First-principles data

compound; space group; case; functional; result
rhombohedral MoCo3Si4; #146; +1% biaxial strain parallel to (0001), zero out-of-plane strain; PET-OMat-S (machine-learned potential); "strain energy per atom 2.985 meV atom⁻¹; half-trace of the in-plane stress tensor (compression negative) 3.862 GPa"
rhombohedral Na2InBiBr6; #146; -; MACE-MPA-0 (machine-learned potential); "Voigt–Reuss–Hill shear modulus 4.91 GPa; E_Hill 13.27 GPa; C11 21.96 GPa; C12 12.49 GPa; C13 11.57 GPa; C33 19.10 GPa"
cubic CrFe3Te4; #215; -3% biaxial strain parallel to (001), zero out-of-plane strain; r²SCAN; total magnetic moment per atom 1.34 Bohr magnetons per atom
tetragonal Sn2Cd3SeTe4; #107; -; GGA-PBEsol; N(E) within ~0.2 eV of EF 0.203 states/eV per atom
monoclinic MoIrAu; #11; lattice fixed to that of MoIrNi; WC; N(E) within ~0.2 eV of EF 0.564 states/eV per atom
hexagonal ZrIrPb; #189; -; GGA-PBEsol; "C33 189.4 GPa; C44 70.22 GPa; VRH Poisson's ratio 0.350; polycrystalline P-wave velocity 4.113 km s⁻¹; transverse elastic wave velocity in the polycrystal 1.975 km s⁻¹; Debye temperature ΘD from the average sound velocity 245.0 K"
tetragonal HfNi2Al5; #139; -4.5% equibiaxial strain in (001); HSE; N(E) within ~0.2 eV of EF 0.195 states/eV per atom
tetragonal SnSiAs2; #122; -; r²SCAN; formation energy from the elements 0.10 eV per atom
NiCu5; Cmmm; at 5 GPa; GGA-PBEsol; bulk modulus 203 GPa
monoclinic AlGaIn6N6P2; #8; -; r²SCAN; formation energy from the elements -0.23 eV per atom
orthorhombic ZrNbCN; #51; -0.5% equibiaxial strain in (001); HISS; N(E) within ~0.2 eV of EF 0.148 states/eV per atom
monoclinic Ta5W2; #12; -1.5% equibiaxial strain in (001); PET-OMat-S (machine-learned potential); "strain energy per atom 6.604 meV atom⁻¹; half-trace of the in-plane stress tensor (compression negative) -4.093 GPa"